Computed values

Crystal	Symmetry	Method	Energy of mixing from MgSe and CaSe in the Fm-3m structure [meV/atom]
CaMg3Se4	Pm-3m, cubic	WC	44.49